First-principles data

| Crystal | Space group | Case | Theory | Remark | Result |
|---|---|---|---|---|---|
| ordered W0.25Mo0.75Te2 | Imm2 | +3% (010) biaxial strain | rev-vdW-DF2 | doubtful | energy relative to the unstrained cell 19.93 meV/atom |
| ordered CdS0.5Se0.5 | P4/mmm | P = 6 GPa | PBE | - | density of states within about 0.2 eV of the Fermi level 0.077 states/eV per atom |
| bismuth antimonide (BiSb) | R3m | uniaxial strain ε = +1.5% along [0001] | MACE-MPA-0 (machine-learned potential) | doubtful: it relaxed to a cell whose proportions differ from the given one's by over 8% | lowest optical phonon at the zone centre (negative if imaginary) 105.5 cm⁻¹ |
| Al4TiLa | P6/mmm | - | rev-vdW-DF2 | - | density of states within about 0.2 eV of the Fermi level 0.626 states/eV per atom |